Calculated properties

beta-SrHN(110) surface, 10.4 Å film by SG4 -> electron affinity 1.35 eV
Ba$_{2}$MgAl$_{2}$As$_{4}$(010) surface in C2/m, 8.1 Å film by r2SCAN+rVV10 -> electron affinity 3.06 eV
Sr$_{2}$ZnO$_{2}$I$_{2}$, nitrogen replacing oxygen (N$_{O}$) in a sheet, 1 in 8 by HSE06 -> electron affinity 4.58 eV
Hf4ZrSe10 in C2/m, sheet, 2 layers by TM -> electron affinity 5.02 eV
Be$_{2}$ZnSe$_{3}$(010) surface in Cc, 5.6 Å film by r2SCAN -> electron affinity 3.61 eV
Bi2STeI2, sheet by HISS (remark: doubtful) -> electron affinity 4.70 eV
MgCd2SSe2 in Cmc21, (100) surface, 12.6 Å film by HSE06 -> electron affinity 3.92 eV
Sr2Sb in I4/mmm, (100) surface, 4.9 Å film by HSE06 -> electron affinity 2.09 eV
ZnAs$_{2}$(001) surface in P4$_{3}$2$_{1}$2, 14.5 Å film by PBEsol+U -> electron affinity 3.62 eV
Sc$_{2}$GaAlN$_{4}$(010) surface in C2/m, 4.6 Å film by HISS -> electron affinity 2.52 eV
Cd$_{2}$ZnS$_{3}$(100) surface in Pmn2$_{1}$, 8.0 Å film by r2SCAN -> electron affinity 4.00 eV
BaVSn$_{2}$F$_{8}$(010) surface in P$\bar{1}$, 11.0 Å film by HISS -> electron affinity 2.01 eV
CaF2 in Fm-3m, (311) surface, 16.3 Å film by r2SCAN+D4 -> electron affinity 1.06 eV
2H-CdI2 in P-3m1, sheet, 4 layers by PBE0@PBE -> electron affinity 3.29 eV
Al$_{3}$PAs$_{2}$(100) surface in I$\bar{4}$m2, 4.0 Å film by PBEsol -> electron affinity 3.82 eV
AsNbO$_{4}$ in P$\bar{1}$, sheet, 2 layers by MS-B86bl -> electron affinity 3.15 eV
Ba2ThAg2Se5 in C2/m, (100) surface, 6.3 Å film by PBEsol -> electron affinity 3.24 eV
Ca2Ti3O8 in C2/m, (110) surface, 5.2 Å film by HSE06 -> electron affinity 3.04 eV
Sr$_{2}$Bi$_{2}$O$_{2}$Te$_{3}$(010) surface in C2/m, 4.2 Å film by r2SCAN -> electron affinity 3.12 eV
Rb$_{2}$CdCl$_{2}$Br$_{2}$(100) surface in I4/mmm, 10.4 Å film by BEEF-vdW -> electron affinity 3.41 eV
ScSbSe3 in P21/m, sheet, 1 layer by vdW-DF-cx -> electron affinity 4.72 eV
Sr$_{2}$CdAs$_{2}$(100) surface in Cmc2$_{1}$, 8.8 Å film by r2SCAN+D3(BJ)-ATM -> electron affinity 3.06 eV
WMoSTe$_{3}$ in P2$_{1}$/m, sheet, 2 layers by LDA -> electron affinity 3.76 eV
CuIn$_{2}$Se$_{3}$Cl(010) surface in Cm, 4.1 Å film by PBEsol -> electron affinity 4.47 eV